transition-state theory on RPBE with r2SCAN+rVV10's prefactor predicts that a lone Mn adatom on stepped Mg(0001) at the B step (triangular microfacet) (remark: the same calculation in r2SCAN+rVV10 missed its lab check on barriers) has a step-down hop rate per path at 25 °C of 2e+09 s⁻¹, a step-down hop rate per path at 100 °C of 6.9e+09 s⁻¹ and a step-down hop rate per path at 250 °C of 2.8e+10 s⁻¹.
transition-state theory on r2SCAN+rVV10 with PBEsol's prefactor gives an isolated Ti adatom at the A step of stepped Pt(111) (square microfacet) (remark: this method missed its lab check on barriers; the program warned about an electronic state; the slab's magnetism may be an artefact) a step-down hop rate per path at 25 °C of 0.0093 s⁻¹, a step-down hop rate per path at 100 °C of 7.8 s⁻¹, a step-down hop rate per path at 250 °C of 17000 s⁻¹ and a step-down hop rate per path at 400 °C of 1.2e+06 s⁻¹.
transition-state theory on r2SCAN+rVV10 predicts that a Zr monomer at a close-packed step on W(110) (remark: this method missed its lab check on barriers; the slab's magnetism may be an artefact) has a step-down hop rate per path at 25 °C of 1.2e-17 s⁻¹, a step-down hop rate per path at 100 °C of 9.9e-12 s⁻¹, a step-down hop rate per path at 250 °C of 5.4e-05 s⁻¹ and a step-down hop rate per path at 400 °C of 0.29 s⁻¹.
transition-state theory on RPBE with PBEsol's prefactor predicts that an isolated Sb adatom at the A step of stepped Hf(0001) (square microfacet) (remark: the same calculation in r2SCAN+rVV10 missed its lab check on barriers; the slab's magnetism may be an artefact) has a step-down hop rate per path at 25 °C of 0.42 s⁻¹, a step-down hop rate per path at 100 °C of 140 s⁻¹, a step-down hop rate per path at 250 °C of 100000 s⁻¹ and a step-down hop rate per path at 400 °C of 4e+06 s⁻¹.